DFT results

When an interstitial Br atom (Br_i) in ruthenium monosilicide (space group Pm-3m, No. 221) (lowest-energy site, Br coordinated by 2 Si and 4 Ru, host Si pushed off lattice sites) is calculated with DFT-r2SCAN, the Br vibrational energy ħω (lowest of three modes, frozen host lattice) is 26 meV, the intermediate ħω of the three localized Br modes in a rigid host lattice is 26 meV and the ħω_max of the three Br modes (fixed host) is 37 meV.